According to rev-vdW-DF2, a neutral W interstitial in TaW₂MoSe₈ in Pmm2 (supercell size: 24 atoms) (remark: doubtful: the cells may differ in a second way, such as a distortion that only some of them made, so their differences needn't come from the stated change) has a near-Fermi-level density of states (DOS, window half-width ≈ 0.4 eV) of 0.264 states/eV per atom.